Calculated properties

With r2SCAN+rVV10, we obtain for a neutral V_{Te} center in YAgTe2 (space group #113) a change of the net moment by a vacancy of 0.00 μB.
With r2SCAN+rVV10, we obtain for a neutral V_{Te} center in AsTeSe (space group #12) a change of the net moment by a vacancy of 0.00 μB.